Al2B4N5P [R3] / PET-MAD-S 1.6+D3(BJ) (machine-learned potential) / formation energy -0.9 eV/atom
hexagonal BaZnGa [P63/mmc, #194] / PET-OMat-S (machine-learned potential) / formation energy -0.3 eV/atom
LaY3Au4Ge4 [C2/m] / PET-OMAD-S (machine-learned potential) / formation energy -0.9 eV/atom
orthorhombic SnGeTe2 [Pmc21, #26] / rVV10 / formation energy -0.2 eV/atom
Bi2Si3O9 [P63/m] / r2SCAN+D4 / formation energy -2.5 eV/atom
monoclinic In3GaN2As2 [Cm, #8] / DFT-PBEsol / formation energy 0.0 eV/atom
tetragonal HfTe [P4/nmm, #129] / DFT (LDA) / formation energy -0.8 eV/atom
BiSb2Te4 [R-3m] / DFT (LDA) / formation energy -0.1 eV/atom
tetragonal chromium dibromide (CrBr2) [P42/mnm, #136] / vdW-DF2 (remark: doubtful: it includes the strain energy of another functional's geometry) / formation energy -0.9 eV/atom [measured: CrBr2 (monoclinic, C2/m): formation enthalpy = -72.2 kcal/mol (298 K)]
tetragonal TiNi2Si2 [I4/mmm, #139] / DFT-HSE06 / formation energy -0.7 eV/atom
tetragonal Mn2AgAl3 [P4/mmm, #123] / DFT-HSE06 (remark: doubtful: it includes the strain energy of another functional's geometry) / formation energy -0.1 eV/atom
orthorhombic Ti2I5Br [Amm2, #38] / DFT-r2SCAN (remark: doubtful: it includes the strain energy of another functional's geometry) / formation energy -1.2 eV/atom